Simulation summary

Crystal & Symmetry & Case & Theory & Remark & Calculated smallest direct gap [eV] \\
\hline
Ba2TlPCl2 & P-6m2 & (11-20) surface, 8.9-Å-thick slab & PBE0@PBE & - & 1.904 \\
ZnInNO & Pca21 & (100) surface, 11.7 Å film & HISS & - & 2.131 \\
ordered Mg0.4Zn0.6S0.6Te0.4 & R3m & (11-20) surface, 4.1-Å-thick slab & HSEsol & - & 3.864 \\
Cd4HgO5 & C2/m & (100) surface, 19.3 Å film & hybrid DFT (HSE06) & doubtful & 0.510 \\